First-principles data

Formula	Symmetry	System	Method	Remark	Result
CuCaTeF	P4/nmm	(001) biaxial strain, ε = +0.75%	DFT (r2SCAN)	-	lowest optical-branch frequency at the BZ center (negative for an imaginary mode) 28.49 cm-1
ZnMg₃KPAs₂	Pmm2	-	DFT (PBEsol)	doubtful	average high-frequency dielectric constant 8.598; zero-frequency electronic refractive index (directional average) 2.932
Zn₂MgBeTe₄	P4̄2m	-	BEEF-vdW	-	volume per atom 29.4 Å³ per atom
Li2GeMoN4	I-4	+1% biaxial strain in the (001) plane	DFT (PBEsol)	-	lowest optical-branch frequency at the BZ center (negative for an imaginary mode) 234.5 cm-1
B₂AsP	R3m	superlattice, 1/1 stacking	GFN1-xTB (tight binding)	-	volume per atom 12.5 Å³ per atom
FeIr2Rh	I-4m2	at 4 GPa	PBEsol+SOC	-	magnetic moment 0.71 μB/atom
BiHgSbF₈	Cm	-	DFT (r2SCAN)	doubtful: two programs disagree under PBEsol	unit-cell parameter a 10.56 Å
CdHgC4N4Se3S	P1	-	DFT (PBEsol)	-	speed of sound (shear waves, polycrystal) 0.862 km/s; Debye temperature Θ_D from the average sound velocity 100.6 K
Ru₂Sc₃Mg	P4/mmm	-	WC	-	DOS within ~0.2 eV of E_F 0.602 states/eV per atom
CdCu2Zn4	I4/mmm	-	DFT (r2SCAN)	doubtful: the k-mesh, or the interpolation on it, may be too coarse	DOS within ~0.2 eV of E_F 0.280 states/eV per atom
Zn₄MgS₅	I4̄	in the MgZn₄Se₅ lattice	DFT (r2SCAN)	-	⟨d_NN⟩ 2.460 Å; average of the 4 shortest interatomic distances from the S site 2.479 Å
trigonal silver fulminate (AgNCO)	-	-	hybrid DFT (HSE06)	-	computed bandgap 4.30 eV